BaSe3 (Pc) by DFT-r2SCAN (remark: doubtful: it relaxed to a cell whose proportions differ from the given one's by over 8%) → ΔH$_f$ -1.20 eV atom⁻¹
Sc$_2$RuNi intermetallic (P4/mmm) by DFT-PBEsol → ΔH$_f$ -0.56 eV atom⁻¹
rhombohedral CsZn₂BO₃Cl₂ (R32, No. 155) by DFT-HSE06 → ΔH$_f$ -1.98 eV atom⁻¹
CaMg$_2$Cu$_2$ intermetallic (I4/mmm) by optB88-vdW → ΔH$_f$ -0.15 eV atom⁻¹
YCuIn$_5$ intermetallic (P4/mmm) by SevenNet-l3i5 (machine-learned potential) → ΔH$_f$ -0.23 eV atom⁻¹
Ti$_3$Mo$_3$PdAl intermetallic (R3) by r2SCAN+D3(BJ) → ΔH$_f$ -0.27 eV atom⁻¹
Pb$_3$CdSSe$_3$ (Cm) by DFT-r2SCAN → ΔH$_f$ -0.67 eV atom⁻¹
Ti$_2$AuB$_2$ (titanium gold boride) (Cmmm) by DFT (LDA) (remark: doubtful: it includes the strain energy of another functional's geometry) → ΔH$_f$ -0.82 eV atom⁻¹
AsTaO$_4$ (I4$_1$/a) by r2SCAN+D3(BJ) (remark: doubtful: it includes the strain energy of another functional's geometry) → ΔH$_f$ -2.01 eV atom⁻¹
CaAgSi$_3$ (calcium silver silicide) (I4mm) by SevenNet-0 (machine-learned potential) (remark: doubtful: it relaxed to a cell whose proportions differ from the given one's by over 8%) → ΔH$_f$ -0.15 eV atom⁻¹
CoPt$_3$Si$_8$ (cobalt platinum silicide) (Pm-3m) by r2SCAN+rVV10 → ΔH$_f$ -0.44 eV atom⁻¹
Sc$_4$In$_2$C (scandium indium carbide) (I4/mmm) by AM05 (remark: doubtful: it includes the strain energy of another functional's geometry) → ΔH$_f$ -0.46 eV atom⁻¹
Au2PtIn (I4/mmm) by DFT-r2SCAN → ΔH$_f$ -0.21 eV atom⁻¹
ScRuNiSn (F-43m) by DFT-r2SCAN → ΔH$_f$ -0.49 eV atom⁻¹
RbZnSbI$_6$ (P312) by DFT-PBEsol → ΔH$_f$ -0.82 eV atom⁻¹
Sc$_6$In$_2$GaS$_3$ (scandium indium gallium sulfide) (C2/m) by DFT-HSE06 → ΔH$_f$ -1.29 eV atom⁻¹